First-principles data

| compound | symmetry | method | result |
|---|---|---|---|
| Na2Pb3NpSe6 | C2/m, #12 | r²SCAN+rVV10 shifted to the HSE06 gap | calculated E_onset − Eg 0.19 eV; optical absorption edge at 10 μm⁻¹ (direct transitions only) 2.78 eV; direct contribution to the absorption coefficient at 589 nm 5.8 per μm; ideal solar cell efficiency for a 0.5 μm thick absorber with direct absorption only 23.6 % |
| yttrium digermanate | P-1, #2 | DFT (r2SCAN) | mean Bader basin volume V_Bader of Y 12.4 Å3; mean Bader basin volume V_Bader of Ge 7.7 Å3; mean Bader basin volume V_Bader of O 14.3 Å3 |